{"formula": "Ta2NiGe", "sg": "P-1", "xc": "DFT-r2SCAN", "rigidity modulus [GPa]": 88.5, "elastic modulus [GPa]": 233, "Poisson's ratio σ": 0.32, "theoretical density [g/cc]": 13.5, "bulk modulus B [GPa]": 213, "universal anisotropy": 0.84}
{"formula": "Ge2 In3 La3 Mn1", "sg": "No. 189", "xc": "DFT-r2SCAN", "rigidity modulus [GPa]": 40.5, "elastic modulus [GPa]": 101, "Poisson's ratio σ": 0.24, "theoretical density [g/cc]": 7.04, "bulk modulus B [GPa]": 65.2, "universal anisotropy": 0.46}